Simulation summary

Formula & Symmetry & System & Theory & Remark & Result \\
\hline
alpha-cristobalite SiO2 (101) surface carrying 4.9 × 10¹⁴ single silanols/cm² & - & gain peak (mostly the O-H stretch of weakly hydrogen-bonded OH bonded to Si; the lower in wavenumber of 2 such) in the infrared difference spectrum (after less before, reacting groups only, field normal to the surface, 20 cm-1 line width) of the step O-H* + HfCl4 → O-HfCl3* + HCl, cell area 1.6 nm² & r²SCAN+rVV10 & not checked against measurements; the product may have lower forms & IR intensity increase ΔI per cell, as one line of the same peak height 110 km/mol \\
gaseous Ta(NtBu)(NEtMe)3⁺ & - & doublet, cation of: (tert-butylimido)tris(ethylmethylamido)tantalum (TBTEMT) & ωB97X-D3(BJ) & - & lowest Hirshfeld spin population on one ethylmethylamido ligand 0.00; highest Hirshfeld spin population on one ethylmethylamido ligand 0.79 \\
gas-phase dissociation Sn(allyl)2 → Sn(allyl) + allyl & - & - & B2GP-PLYP-D3(BJ)//ωB97X-D3(BJ) & not checked against measurements & BDE(0 K) 1.84 eV \\
amorphous In-Zn-O with In:Zn = 1:5 & - & O atom (bonded to 1 In and 3 Zn; 3.54 Å from the defect) at interstitial H (charge +1; as a hydroxyl; nearest metals Zn at 2.4 Å, In at 2.8 Å, Zn at 2.8 Å, Zn at 2.8 Å and In at 2.9 Å) & DFT-r2SCAN & such values missed their lab check; a learned potential made the glass; includes a lasting rearrangement of the glass & ¹⁷O quadrupolar coupling constant C_Q -2.26 MHz; EFG asymmetry parameter η 0.75 \\
the gas-phase protolysis WCl6 + HCOOH → W(HCOO)Cl5 + HCl & - & - & ωB97X-D3(BJ) & - & length of the new tungsten–oxygen bond in the first reaction product 1.86 angstrom; Mayer bond order of the new W-O bond in the first product 1.15; q_W (Hirshfeld, product 1) 0.63 e; length of the newly formed H–Cl bond in the second product 1.28 angstrom; MBO(H–Cl) for the new bond in the second product 0.99 \\
hydroxylated monoclinic ZrO2(-111), with 4.5 bridging OH per nm² & - & reaction (O)2Zr(C5H5)(NMe2)* + H2O → (O)2Zr(C5H5)(OH)* + HNMe2 (co-reactant's ligand exchange; following O-H* + ZrCp(NMe2)3 → O-Zr(C5H5)(NMe2)2* + HNMe2 and then O-H* + O-Zr(C5H5)(NMe2)2* → (O)2Zr(C5H5)(NMe2)* + HNMe2; the grafted Zr is bonded to three O of the surface), 1.33 nm² cell & ωB97M-V//r²SCAN+rVV10 & r2SCAN+rVV10 missed its lab check on barriers & Ea (relative to the adsorbed state) 0.80 eV; energy of the transition state above the separated reactants -0.32 eV; Ea,rev (from adsorbed products) 1.39 eV; energetic span δE, max(Ej − Ei) with state j after state i, desorption included 1.41 eV \\
YAuIn & P-62m & r²SCAN geometry & DFT-PBEsol & - & ballistic-limit conductance per cross-sectional area, current crossing the (0001) plane 0.504 ×10¹⁵ S/m²; ballistic-limit conductance per cross-sectional area, current crossing the (10-10) plane 0.159 ×10¹⁵ S/m²; ballistic-limit conductance per cross-sectional area, current crossing the (11-20) plane 0.155 ×10¹⁵ S/m²; ballistic-limit conductance per cross-sectional area, current crossing the (10-11) plane 0.455 ×10¹⁵ S/m² \\
the aqueous cleavage of the Al-Sb bond of Al(OH)2(H2O)-SbH2 (a cluster model of AlSb) by HCl & - & 3 further explicit waters, etchant at 1 mol/L, its parts already together, a path on which the metal first binds the new group & LC-ωPBE-D3(BJ)/SMD//B3LYP-D4 & this method missed its lab check; includes the metal's uptake of water; the metal may hold too few waters & ΔGRC relative to isolated reactants (T = 25 °C) -14.8 kJ/mol; G(TS1) − G(separated reactants) for Al–Cl formation at 25 °C -5.7 kJ/mol; Gibbs energy change at 25 °C from the separated reactants to the first intermediate (bond uncleaved, metal bearing a new group other than water) -30.5 kJ/mol; Gibbs free energy of TS2 (Al–Sb bond cleavage) relative to the separated reactants at 25 °C 11.6 kJ/mol; Gibbs energy of the second intermediate relative to the separated reactants (with the bond broken and a new group other than water on the metal, 25 °C) -3.5 kJ/mol; free energy of the H-transfer transition state TS3 relative to the isolated reactants at 25 °C -3.6 kJ/mol \\
BeTe & F-43m & APB on (110) & DFT-r2SCAN & - & expansion normal to the fault plane 0.026 angstrom \\
clean Mo(110) surface & - & C atom (bonded to 3 H and C; one of 2 alike) of intact adsorbed iPrOH, 0.89 nm⁻² coverage & RPBE ΔSCF on r²SCAN+rVV10 geometries & not checked against measurements; the hole is probably overscreened in this small cell & core-level C 1s binding-energy shift (relative to C bonded to 3 H and C in gaseous iPrOH, after adding the adsorbate-free surface's work function) -0.52 eV \\
gas-phase addition pathway from MoO2Cl2 + SiH2Cl2 to MoO(SiH2ClO)Cl3 & - & - & transition-state theory with Eckart tunneling on ωB97M-V//ωB97X-D3(BJ) & not checked against measurements; may be far slower at low pressure & log10 of the high-pressure-limit rate constant (cm³ molecule⁻¹ s⁻¹) at 100 °C -26.5; log10 of the high-pressure-limit rate constant (cm³ molecule⁻¹ s⁻¹) at 200 °C -24.1; log10 of the high-pressure-limit rate constant (cm³ molecule⁻¹ s⁻¹) at 300 °C -22.5; log10 of the high-pressure-limit rate constant (cm³ molecule⁻¹ s⁻¹) at 400 °C -21.4 \\
borophosphosilicate glass with three B and two P to 14 Si (modelled as Si28B6P4O75) & - & reaction B-O + NH3 → B-NH2 + H-O of one molecule with one B-O bond, at one 1.37 Å bond picked as typical, with the attacked B bonded to 3 O, and the leaving O to 1 B and 1 Si at an angle of 138° to the bond & PBE0-D3(BJ) on r²SCAN+rVV10 geometries & barely checked against measurements; the glass is a bond-switching model; probably about 0.2 eV too low, to judge by coupled cluster on molecules & E(TS) − E(free molecule) − E(empty glass) 0.97 eV; activation energy relative to the molecule's lowest-energy state next to the bond 1.70 eV \\
fluorite-type NiSi2 & - & Ga_Ni center & DFT-PBEsol & not checked against measurements & isotropic elastic dipole (positive for lattice expansion) 13.9 eV \\
SiC & P63mc & 1/3[2-1-10](0001) slip, 4H polytype, shuffle set, 3% out-of-plane compressive strain, generalized stacking fault enthalpy at that constant normal stress & DFT-r2SCAN & not checked against measurements & unstable stacking fault energy γ_usf with relaxation only normal to the slip plane 4444 mJ/m²; normalized displacement at the GSFE curve maximum, with atoms relaxed only normal to the fault plane 0.5; τ_max (relaxed only along the normal) 46.74 GPa \\
amorphous In-Zn-O with In:Zn = 1:3 & - & Zn atom (neighbours O at 1.91, 1.94 and 1.96 Å; nearest metal Zn at 2.97 Å; 2.37 Å from the defect) at an O vacancy (charge +1; the missing O was bonded to 4 Zn; nearest metals Zn at 1.9 Å, Zn at 2.1 Å, Zn at 2.3 Å, Zn at 2.4 Å and Zn at 3.4 Å) & HSE06 on r²SCAN geometries & not checked against measurements; a learned potential made the glass; the structure isn't a minimum in HSE06; it may ionize in a larger cell; the isotropic part lacks core polarization; this form is never the stable one in HSE06 & isotropic part of the ⁶⁷Zn hyperfine interaction 23.7 MHz; ⁶⁷Zn hyperfine tensor eigenvalue closest to zero 21.0 MHz; ⁶⁷Zn hyperfine tensor eigenvalue of second-largest magnitude 21.9 MHz; largest-magnitude ⁶⁷Zn A-tensor principal component 28.3 MHz \\
C11b WSi2 & - & monocrystalline, zero surface specularity, mean over crystallographic orientations & r²SCAN + spin-orbit coupling + a Boltzmann size-effect model & not checked against measurements; its bulk resistivity comes from a calculation that missed its lab check & 295 K resistivity of a 5 nm-thick film 57.7 μΩ cm; 295 K resistivity of a 10 nm-thick film 36.6 μΩ cm; 295 K resistivity of a 20 nm-thick film 24.7 μΩ cm; 295 K resistivity of a 50 nm-thick film 16.7 μΩ cm \\
SiO2 on Si3N4 & - & Si atom (bonded to 4 O at 1.58 to 1.62 Å; 4.8 Å into the amorphous SiO2 from the interface) in a stack & r²SCAN ΔSCF on HSE06 geometries & atoms' shifts narrowly missed their lab check; one small model of the interface; the frozen core made Si's shifts 12% too large in test molecules; includes this model's interface dipole & ΔEB(Si 2p) referenced to the average line position inside the a-Si3N4 layer 1.36 eV \\
reaction GeF2(OH)(g) + e⁻ → GeF2(g) + OH⁻(g) & - & - & PBE0-D3(BJ)//ωB97X-D3(BJ) & not checked against measurements & reaction threshold energy from thermochemistry at 0 K 0.36 eV \\
(010) surface of NiSi (indexed in Pnma with b as the shortest axis), initially clean, following adsorption of 10.6 hydrogen atoms per nm² & - & removal of one surface atom as SiH4(g), 1.13 nm² surface cell & r²SCAN+rVV10 & not checked against measurements; a rebuilt layer, which a real surface needn't reach; an upper bound; the starting surface has a lower form & ΔE_removal at the most favorable site found, with any ligands drawn from the surface 3.59 eV \\
tetragonal (P42/nmc) Hf0.5Zr0.5O2 with uncompensated O vacancies on 1.56% of the O sites & - & 0 GPa, Hf16Zr16O63 quasirandom supercell, single configuration & r²SCAN+rVV10 & not checked against measurements & mean optical dielectric constant 5.12 \\
Al atom adsorbed on the Al termination of CsCl-type NiAl(210) & - & without reconstruction, thermodynamically most stable termination & DFT-PBEsol & not checked against measurements & effective formation energy (stoichiometric bulk reference, 300 °C) 0.86 eV \\
reaction of Co(tmeda)Cl2* with Al(CH3)2* to form Co(tmeda)Cl* and Al(CH3)2Cl* on Al/Co-terminated CoAl(110) & - & tmeda: tetramethylethylenediamine & harmonic transition-state theory on rev-vdW-DF2 & this method missed its lab check on barriers; only an estimate, as no saddle converged & log10 of the forward rate coefficient in s⁻¹ per surface site at 200 °C, for unit coverages of the reactants 9.5; log10 of the forward rate coefficient in s⁻¹ per surface site at 300 °C, for unit coverages of the reactants 9.7; log10 of the forward rate coefficient in s⁻¹ per surface site at 400 °C, for unit coverages of the reactants 9.8; log10 of the site-normalized backward rate constant in s⁻¹ at unit coverages, 300 °C 4.0 \\
amorphous mixed oxide of indium, gallium and zinc in the atomic proportions 1:1:2 & - & Ga atom (bonded to 4 O; 3.72 Å from the defect) at an O vacancy holding one H (charge -1; as H on metal; the missing O was bonded to 1 In, 1 Ga and 2 Zn; nearest metals Zn at 1.9 Å, Zn at 1.9 Å, In at 2.5 Å, Ga at 2.9 Å and In at 3.4 Å) & HSE06 on r²SCAN geometries & such values missed their lab check; a learned potential made the glass; it may ionize in a larger cell; metals trap two of the electrons, and in HSE06 such forms are almost never as stable as charge +1; includes a lasting rearrangement of the glass & ⁷¹Ga NMR quadrupolar coupling parameter C_Q -17.6 MHz \\
a Ge vacancy near the interface of SiO2 on relaxed Si0.75Ge0.25(001) & - & 7.9 Å into the Si0.75Ge0.25 from interface 1, at a site bonded to 1 Ge + 3 Si & HISS & one site in one model; not converged with the cell's size; the same calculation in HSE06 missed its lab check & trap energy ET − EV for the -1/-2 transition, with respect to the Si0.75Ge0.25 valence band 1.18 eV \\